| compound | system | theory | remark | result |
|---|---|---|---|---|
| V_O defect in the interface region of a-La2O3 on a-SiO2 | 0.1 Å from interface 2 in a-SiO2, coordinated by 2 La and 1 Si | DFT (r2SCAN) | one site in one model; a nearby site is lower; a lower state of another sort isn't counted; includes a wider rearrangement of the stack; not converged with the cell's size; the same calculation in HSE06 missed its lab check | trap energy ET − EV for the +2/0 transition, with respect to the a-La2O3 valence band 2.42 eV |
| V_O defect in the interface region of a-La2O3 on a-HfO2 | within a-La2O3, 5.7 Å beyond interface 1, first shell of 4 La | hybrid DFT (HSE06) | one site in one model; a metastable level; the glass itself may hold the carrier; the defect moves or rebonds away from this site; a nearby site is lower; a lower state of another sort isn't counted; not converged with the cell's size; a lower structure may be missing; this method missed its lab check | trap energy ET − EV for the +2/+1 transition, with respect to the a-La2O3 valence band 4.22 eV; E_CBM(a-La2O3) − ε(+2/+1) 0.51 eV; trap energy ET − EV for the +2/+1 transition, with respect to the a-HfO2 valence band 4.93 eV; E_CBM(a-HfO2) − ε(+2/+1) 0.62 eV |